Simulation summary

[r2SCAN meta-GGA] Pd3CuSb8 (R-3): interband ε2 at 3 eV = 17, interband ε2 at 5 eV = 5.0
[r2SCAN meta-GGA] Ti2Co2Ga (P4/mbm): interband ε2 at 0.5 eV = 71, interband ε2 at 0.75 eV = 44, interband ε2 at 1 eV = 33, interband ε2 at 1.25 eV = 28, interband ε2 at 1.5 eV = 32, interband ε2 at 2 eV = 28
[r2SCAN meta-GGA] Ba2Zn6Ga3 (P-62m): interband ε2 at 3 eV = 17, interband ε2 at 5 eV = 4.7
[r2SCAN meta-GGA] LaRhIrGa2 (P4/nmm): interband ε2 at 3 eV = 16, interband ε2 at 5 eV = 6.4
[r2SCAN meta-GGA] FeNiP (I-4m2): interband ε2 at 0.5 eV = 40, interband ε2 at 0.75 eV = 55, interband ε2 at 1 eV = 43, interband ε2 at 1.25 eV = 32, interband ε2 at 1.5 eV = 30, interband ε2 at 2 eV = 21
[r2SCAN meta-GGA] Hf6TaIn5 (Cmmm): interband ε2 at 3 eV = 16, interband ε2 at 5 eV = 10
[r2SCAN meta-GGA] ordered Sr0.5Ca0.5Zn (P4/mmm): interband ε2 at 3 eV = 4.3, interband ε2 at 5 eV = 3.7
[r2SCAN meta-GGA] V2W (Fd-3m): interband ε2 at 0.5 eV = 23, interband ε2 at 0.75 eV = 35, interband ε2 at 1 eV = 41, interband ε2 at 1.25 eV = 32, interband ε2 at 1.5 eV = 39, interband ε2 at 2 eV = 39
[r2SCAN meta-GGA] V4Au2CN (P-3m1): interband ε2 at 0.5 eV = 53, interband ε2 at 0.75 eV = 39, interband ε2 at 1 eV = 44, interband ε2 at 1.25 eV = 42, interband ε2 at 1.5 eV = 34, interband ε2 at 2 eV = 35
[r2SCAN meta-GGA] D022 hafnium trialuminide: interband ε2 at 3 eV = 32, interband ε2 at 5 eV = 12
[r2SCAN meta-GGA] L12 TiRh3: interband ε2 at 0.5 eV = 30, interband ε2 at 0.75 eV = 34, interband ε2 at 1 eV = 55, interband ε2 at 1.25 eV = 45, interband ε2 at 1.5 eV = 44, interband ε2 at 2 eV = 42
[r2SCAN meta-GGA] Mg2Zn5Ga3 (Ibam): interband ε2 at 0.5 eV = 54, interband ε2 at 0.75 eV = 30, interband ε2 at 1 eV = 23, interband ε2 at 1.25 eV = 18, interband ε2 at 1.5 eV = 30, interband ε2 at 2 eV = 33
[r2SCAN meta-GGA] GdPdAl (P-62m): interband ε2 at 0.5 eV = 74, interband ε2 at 0.75 eV = 54, interband ε2 at 1 eV = 33, interband ε2 at 1.25 eV = 23, interband ε2 at 1.5 eV = 19, interband ε2 at 2 eV = 15
[r2SCAN meta-GGA] NiPd2S2 (Ibam): interband ε2 at 3 eV = 8.7, interband ε2 at 5 eV = 4.5
[r2SCAN meta-GGA] MgCu8 (I4/mmm): interband ε2 at 3 eV = 6.2, interband ε2 at 5 eV = 6.4
[r2SCAN meta-GGA] Sc4RuRh (P4/mmm): interband ε2 at 3 eV = 12, interband ε2 at 5 eV = 9.8
[r2SCAN meta-GGA] Y2Co2Zn (Immm): interband ε2 at 0.5 eV = 37, interband ε2 at 0.75 eV = 31, interband ε2 at 1 eV = 26, interband ε2 at 1.25 eV = 28, interband ε2 at 1.5 eV = 25, interband ε2 at 2 eV = 19
[r2SCAN+rVV10] Sr2Bi (I4/mmm): interband ε2 at 3 eV = 15, interband ε2 at 5 eV = 6.3
[r2SCAN meta-GGA] Hf3Zn4Ga2 (C2/m): interband ε2 at 0.5 eV = 19, interband ε2 at 0.75 eV = 21, interband ε2 at 1 eV = 22, interband ε2 at 1.25 eV = 22, interband ε2 at 1.5 eV = 22, interband ε2 at 2 eV = 19
[r2SCAN meta-GGA] Yb3Zn11 (Immm): interband ε2 at 3 eV = 12, interband ε2 at 5 eV = 5.3
[r2SCAN meta-GGA] CaAu2Ga2 (I4/mmm): interband ε2 at 0.5 eV = 53, interband ε2 at 0.75 eV = 33, interband ε2 at 1 eV = 23, interband ε2 at 1.25 eV = 23, interband ε2 at 1.5 eV = 21, interband ε2 at 2 eV = 14
[r2SCAN meta-GGA] SrZnGa2Sn (Imm2): interband ε2 at 3 eV = 21, interband ε2 at 5 eV = 4.8
[r2SCAN meta-GGA] TaVS (P21/c): interband ε2 at 0.5 eV = 64, interband ε2 at 0.75 eV = 46, interband ε2 at 1 eV = 40, interband ε2 at 1.25 eV = 32, interband ε2 at 1.5 eV = 28, interband ε2 at 2 eV = 25
[r2SCAN meta-GGA] Ca4PdZn3 (Pmm2): interband ε2 at 0.5 eV = 89, interband ε2 at 0.75 eV = 43, interband ε2 at 1 eV = 24, interband ε2 at 1.25 eV = 18, interband ε2 at 1.5 eV = 16, interband ε2 at 2 eV = 9.0